First-principles data

Ni5Ge2Si3 in P2/m was studied in MACE-MPA-0 (machine-learned potential), where its volume equals 12.4 Å³/atom.
Within PET-OMat-S (machine-learned potential), Cd2Pb3Te5 in R-3m is found to have a volume of 32.7 Å³/atom.
PbSi4C5 in Cm was studied in r2SCAN meta-GGA, where its volume equals 11.6 Å³/atom.
Within r2SCAN meta-GGA, PtCs2Sb2 in Cmcm is found to have a volume of 40.3 Å³/atom.